First-principles data

PBEsol predicts that AuAgCs2O2 (Amm2, No. 38) ((2,2) superlattice) has a formation enthalpy of -0.82 eV atom⁻¹.